## (101)-oriented tetragonal Mg3PtPd2 surface (space group No. 123), slab thickness = 11.5 Å
HSE06 hybrid DFT results
calculated E_g: 0.00 eV

## (001)-oriented monoclinic WTiO4 surface (space group No. 4), slab thickness = 10.1 Å
WC results
electron affinity: 5.66 eV

## α-germanium nitride, substitutional copper impurity at the germanium site (CuGe) (site 2 of 2), sublattice concentration 1/12
PBEsol+DMFT results
long-time d-shell moment in the paramagnet (maximum over sites): 0.047 Bohr magnetons
largest instantaneous d-shell moment m_inst: 0.462 Bohr magnetons

## SnGe4S2Te3 (space group R3m), (11-20) surface, 8.1 Å film
SOGGA results
remark: doubtful: it includes the strain energy of another functional's geometry
surface energy per unit area: 0.37 J/m2

## (110)-oriented tetragonal La5Ag3 surface (space group No. 123), slab thickness = 10.6 Å
DFT (PBEsol) results
surface energy per unit area: 0.86 J/m2

## damiaoite (PtIn2), substitutional chromium impurity at the platinum site (CrPt), sublattice concentration 1/8
r2SCAN meta-GGA results
substitution energy: 2.75 eV

## MgWRh2 (space group P4/mmm)
DFT-LDA results
lowest optical-branch frequency at the BZ center (negative for an imaginary mode): 140.1 cm-1

## Hf3Zr3C2P2 (space group Cm)
HSEsol results
remark: doubtful: it includes the strain energy of another functional's geometry
mixing enthalpy with respect to Cmcm Zr3CP and Cmcm Hf3CP: -0.735 meV per atom

## ScPb2BiO6 (space group P21/c), (010) surface, 5.8 Å film
r2SCAN+rVV10 results
surface energy per unit area: 0.94 J/m2

## YAuCuIn, (110) film, about 10 Å thick, with Pt for the outermost Au
HSE06 hybrid DFT results
calculated E_g: 0.00 eV

## monoclinic Hf4InGaC2 (space group No. 12)
BEEF-vdW results
DOS within ~0.4 eV of E_F: 0.294 states/eV per atom

## BaNiGe, (001) slab, thickness ≈ 8 Å, indices referred to the ordered cell, Si substituted for the outermost Ge
DFT (PBEsol) results
DOS within ~0.2 eV of E_F: 0.840 states/eV per atom

## (100)-oriented tetragonal Sc4AsTe3 surface (space group No. 139), slab thickness = 11.4 Å
HSE06 hybrid DFT results
DOS within ~0.2 eV of E_F: 0.551 states/eV per atom

## Sc2NbSi2 (space group P4/mbm), (100) surface, 13.7 Å film
r2SCAN+SOC results
DOS within ~0.2 eV of E_F: 0.929 states/eV per atom

## tetragonal Mn2IrCo2PtAl2 (space group No. 115), substitutional nickel impurity at the cobalt site (NiCo) (site 1 of 2), sublattice concentration 1/8
r2SCAN meta-GGA results
DOS within ~0.4 eV of E_F: 0.351 states/eV per atom
spin polarization P close to the Fermi level: 41.81 %
net spin magnetization integrated over the cell: 37.45 Bohr magnetons
max. atomic spin moment m_s: 3.552 Bohr magnetons

## Ti3Ir2Si3 (space group Cmcm), neutral Ti vacancy (10-fold site), 48-atom cell, from the pure elements
PET-OMat-S (machine-learned potential) results
defect formation energy: 3.10 eV

## (11-20)-oriented rhombohedral lithium niobite surface (space group No. 160), slab thickness = 7.2 Å
DFT (PBEsol) results
surface energy per unit area: 2.47 J/m2

## monoclinic ThBrCl (space group No. 11), 2D slab, 2 layers thick
HSE06+D3(BJ) results
calculated E_g: 0.00 eV

## (110)-oriented tetragonal Ag3Cu surface (space group No. 123), slab thickness = 8.0 Å
r2SCAN meta-GGA results
remark: doubtful
DOS within ~0.2 eV of E_F: 0.353 states/eV per atom

## Ru4Co, (0001) slab, ~11 Å thick ({111} of the parent cubic lattice), outermost Ru replaced by Ir
r2SCAN meta-GGA results
magnetic moment per atom: 0.46 μB/atom

## monoclinic Pb3S2Te (space group No. 15), substitutional indium impurity at the lead site (InPb) (site 1 of 2), sublattice concentration 1/18
DFT (PBEsol) results
remark: doubtful
substitution energy: 0.35 eV

## trigonal KLiPdCl6 (space group No. 149)
rSCAN results
hole effective mass m_h* harmonically averaged over directions: 4.408 m_e

## half-Heusler NbCoGe
r2SCAN meta-GGA results
average volume per atom: 15.2 Å³ per atom

## monoclinic WIrRh (space group No. 11)
HISS results
DOS within ~0.2 eV of E_F: 0.433 states/eV per atom

## tetragonal ZrNbRu2 (space group No. 123), neutral antisite niobium on the ruthenium sublattice (NbRu), 32-atom supercell, elemental reference states
rMS-RPBEl results
remark: doubtful: it includes the strain energy of another functional's geometry
defect formation energy: -0.06 eV

## ZnAl3, (110) film, about 8 Å thick ({100} on the underlying cubic axes)
HSE06 hybrid DFT results
calculated E_g: 0.00 eV

## (100)-oriented tetragonal YbNi2Si2 surface (space group No. 139), slab thickness = 3.9 Å
HSE06 hybrid DFT results
remark: doubtful
DOS within ~0.2 eV of E_F: 0.619 states/eV per atom

## tetragonal MnFe2Rh9 (space group No. 123), neutral rhodium vacancy defect (VRh) (site 1 of 4), calculated in a cell of 48 atoms
r2SCAN meta-GGA results
remark: not the ground state; doubtful
net spin magnetization integrated over the cell: 47.94 Bohr magnetons

## orthorhombic SnGe2Si5 (space group No. 38), substitutional carbon impurity at the tin site (CSn), sublattice concentration 1/4
DFT (PBEsol) results
substitution energy: 0.78 eV

## (100)-oriented tetragonal CaPdPtGe2 surface (space group No. 129), slab thickness = 8.6 Å
DFT-LDA results
remark: doubtful: it includes the strain energy of another functional's geometry
surface energy per unit area: 1.25 J/m2

## orthorhombic Sr4O2TeSe (space group No. 38)
DFT-LDA results
remark: doubtful: it includes the strain energy of another functional's geometry
formation energy from the elements: -2.37 eV atom⁻¹

## Ta2W2S3Se5 (space group Pm), neutral Ta vacancy (site 1 of 2), 24-atom cell, from the pure elements
rVV10 results
defect formation energy: 3.82 eV